First-principles data

Task: estimate the r2SCAN-D4/SMD//B3LYP-D4 result for H$_{3}$PO$_{4}$-promoted Si–N hydrolysis of SiH(NH$_{2}$)$_{2}$-NHSiH$_{3}$ (H-rich nitride/polysilazane cluster model) in water (3 further explicit waters, etchant at 1 mol/L, an alternative to the lowest path found, associative path) (remark: this method missed its lab check; rough, as a constrained structure stands in for a saddle; ωB97M-V's Si-N barriers are far below those from measured etch rates).
Answer: Gibbs energy barrier at 25 °C (largest rise from the reactants or any minimum reached first) 39.5 kJ/mol

Q: What does LC-ωPBE-D3(BJ)/SMD//B3LYP-D4 give for the aqueous reaction of water with the SiCN model cluster Si(OH)$_{3}$-NHSi(CH$_{3}$)$_{3}$ that breaks the Si–N bond (3 further explicit waters, in pure water, an alternative to the lowest path found, associative path) (remark: this method missed its lab check; ωB97M-V's Si-N barriers are far below those from measured etch rates)?
A: The Gibbs energy barrier at 25 °C (largest rise from the reactants or any minimum reached first) is 85.3 kJ/mol.

Q: What does r2SCAN-D4/SMD//B3LYP-D4 give for the aqueous cleavage of the Si-O bond of Si(OH)F2-OSiH3 (a cluster model of SiO2) by HF2⁻ (2 further explicit waters, etchant at 1 mol/L, associative path) (remark: this method missed its lab check)?
A: The Gibbs energy barrier at 25 °C (largest rise from the reactants or any minimum reached first) is 28.5 kJ/mol and the log10 of the Eyring rate per bond in s⁻¹ (25 °C, 1 mol/L of etchant) is 7.8.

Q: What does r2SCAN-D4/SMD//B3LYP-D4 give for Si–H bond oxidation by peracetic acid (PAA) in water for the Si(GeH$_{3}$)$_{2}$(OH)-H cluster model of SiGe (3 further explicit waters, etchant at 1 mol/L, an alternative to the lowest path found, one-step oxidation) (remark: this method missed its lab check)?
A: The Gibbs energy barrier at 25 °C (largest rise from the reactants or any minimum reached first) is 62.0 kJ/mol.

Q: What does ωB97M-V/SMD//B3LYP-D4 give for the oxidation of the Si–Ge bond in the SiGe cluster model SiH$_{2}$(OH)-Ge(GeH$_{3}$)$_{3}$ by H$_{2}$O$_{2}$ in aqueous solution (3 further explicit waters, etchant at 1 mol/L, multistep oxidation) (remark: this method missed its lab check; ωB97M-V's barriers for Ge and SiGe are far above those from measured etch rates)?
A: The Gibbs energy barrier at 25 °C (largest rise from the reactants or any minimum reached first) is 86.9 kJ/mol, the log10 of the Eyring rate per bond in s⁻¹ (25 °C, 1 mol/L of etchant) is -2.4 and the log10 of the second-order Eyring rate constant per bond in L mol⁻¹ s⁻¹ (25 °C, dilute limit) is -2.4.

Q: What does r2SCAN-D4/SMD//B3LYP-D4 give for Ge-O bond breaking by HF$_{2}$⁻(aq) in GeO$_{2}$ modeled as a GeCl$_{3}$-OGeH$_{3}$ cluster (3 further explicit waters, etchant at 1 mol/L, an alternative to the lowest path found, associative path) (remark: this method missed its lab check; rough, as a constrained structure stands in for a saddle)?
A: The Gibbs energy barrier at 25 °C (largest rise from the reactants or any minimum reached first) is 41.8 kJ/mol.

Q: What does PBE0-D3(BJ)/SMD//B3LYP-D4 give for aqueous-phase Si–N bond breaking by H$_{3}$PO$_{4}$ in silicon nitride modeled by the Si(OH)$_{3}$-NH$_{2}$ cluster (2 further explicit waters, etchant at 1 mol/L, associative path) (remark: this method missed its lab check; ωB97M-V's Si-N barriers are far below those from measured etch rates)?
A: The Gibbs energy barrier at 25 °C (largest rise from the reactants or any minimum reached first) is 27.2 kJ/mol and the log10 of the Eyring rate per bond in s⁻¹ (25 °C, 1 mol/L of etchant) is 8.0.

Task: estimate the ωB97M-V/SMD//B3LYP-D4 result for the H$_{3}$PO$_{4}$-promoted aqueous-phase hydrolysis of the Si-N linkage in the Si(CH$_{3}$)(NH$_{2}$)$_{2}$-NHSiH$_{3}$ cluster representing SiCN (3 further explicit waters, etchant at 1 mol/L, an alternative to the lowest path found, associative path) (remark: this method missed its lab check; ωB97M-V's Si-N barriers are far below those from measured etch rates).
Answer: Gibbs energy barrier at 25 °C (largest rise from the reactants or any minimum reached first) 44.9 kJ/mol

Q: What does LC-ωPBE-D3(BJ)/SMD//B3LYP-D4 give for aqueous Ti-O scission with F⁻ as the etching species (Ti(OH)$_{3}$-OTi(OH)$_{3}$ cluster for TiO$_{2}$) (3 further explicit waters, etchant at 1 mol/L, a path on which the metal first binds the new group) (remark: this method missed its lab check; the metal has fewer neighbors than in many solids, so may react far more easily than its film; the metal may hold too few waters; ωB97M-V's barriers on metals are below measured ones; forms with a further bridge, which can be much lower, were left out)?
A: The Gibbs energy barrier at 25 °C (largest rise from the reactants or any minimum reached first) is 41.7 kJ/mol and the log10 of the Eyring rate per bond in s⁻¹ (25 °C, 1 mol/L of etchant) is 5.5.

Task: estimate the ωB97M-V/SMD//B3LYP-D4 result for the cleavage of the Si–C bond in SiF$_{3}$-CH(SiH$_{3}$)$_{2}$ (model cluster for SiC or SiCO) by aqueous F⁻ (3 further explicit waters, etchant at 1 mol/L, associative path) (remark: this method missed its lab check).
Answer: Gibbs energy barrier at 25 °C (largest rise from the reactants or any minimum reached first, even off the path) 117.6 kJ/mol, log10 of the Eyring rate per bond in s⁻¹ (25 °C, 1 mol/L of etchant) -7.8 and log10 of the second-order Eyring rate constant per bond in L mol⁻¹ s⁻¹ (25 °C, dilute limit) -4.7

Q: What does DLPNO-CCSD(T)/CBS//B3LYP-D4 plus ωB97M-V/SMD solvation give for aqueous Ge-Si scission with F⁻ as the etching species (GeH$_{2}$(OH)-SiH$_{3}$ cluster for SiGe) (3 further explicit waters, etchant at 1 mol/L, associative path) (remark: this method missed its lab check; ωB97M-V's barriers for Ge and SiGe are far above those from measured etch rates)?
A: The Gibbs energy barrier at 25 °C (largest rise from the reactants or any minimum reached first) is 157.5 kJ/mol and the log10 of the Eyring rate per bond in s⁻¹ (25 °C, 1 mol/L of etchant) is -14.8.

Q: What does ωB97M-V/C-PCM//B3LYP-D4 give for Ge–H cleavage of GeH(GeH$_{3}$)F-H by HF$_{2}$⁻ (germanium cluster model, aqueous) (3 further explicit waters, etchant at 1 mol/L, an alternative to the lowest path found, associative path) (remark: this method missed its lab check; rough, as a constrained structure stands in for a saddle; ωB97M-V's barriers for Ge and SiGe are far above those from measured etch rates)?
A: The Gibbs energy barrier at 25 °C (largest rise from the reactants or any minimum reached first) is 129.8 kJ/mol.

Q: What does PBE0-D3(BJ)/SMD//B3LYP-D4 give for the aqueous cleavage of the Si-N bond of Si(OH)3-NH2 (a cluster model of silicon nitride) by water (6 further explicit waters, in pure water, associative path) (remark: this method missed its lab check; ωB97M-V's Si-N barriers are far below those from measured etch rates)?
A: The Gibbs energy barrier at 25 °C (largest rise from the reactants or any minimum reached first) is 39.5 kJ/mol and the log10 of the Eyring rate per bond in s⁻¹ (25 °C, in pure water) is 5.9.

Task: estimate the ωB97M-V/SMD//B3LYP-D4 result for the Si–O bond-breaking reaction of the SiO$_{2}$ model cluster Si(OH)$_{3}$-OSi(OH)$_{3}$ with HF and H$_{3}$PO$_{4}$ in water (3 further explicit waters, etchant at 1 mol/L, its parts already together, associative path) (remark: this method missed its lab check).
Answer: Gibbs energy barrier at 25 °C (largest rise from the reactants or any minimum reached first) 59.7 kJ/mol and log10 of the Eyring rate per bond in s⁻¹ (25 °C, 1 mol/L of preassociated etchant) 2.3

Task: estimate the r2SCAN-D4/SMD//B3LYP-D4 result for HF attack on a Si(OH)$_{3}$-NHSi(CH$_{3}$)$_{3}$ cluster representing SiCN with Si–N bond rupture in aqueous medium (3 further explicit waters, etchant at 1 mol/L, associative path) (remark: this method missed its lab check; ωB97M-V's Si-N barriers are far below those from measured etch rates).
Answer: Gibbs energy barrier at 25 °C (largest rise from the reactants or any minimum reached first) 18.1 kJ/mol and log10 of the Eyring rate per bond in s⁻¹ (25 °C, 1 mol/L of etchant) 9.6

Task: estimate the ωB97M-V/SMD//B3LYP-D4 result for the aqueous cleavage of the Si-Ge bond of SiH(GeH3)2-GeH3 (a cluster model of SiGe) by F⁻ (3 further explicit waters, etchant at 1 mol/L, associative path) (remark: this method missed its lab check; ωB97M-V's barriers for Ge and SiGe are far above those from measured etch rates).
Answer: Gibbs energy barrier at 25 °C (largest rise from the reactants or any minimum reached first) 93.3 kJ/mol, log10 of the Eyring rate per bond in s⁻¹ (25 °C, 1 mol/L of etchant) -3.5 and log10 of the second-order Eyring rate constant per bond in L mol⁻¹ s⁻¹ (25 °C, dilute limit) -3.5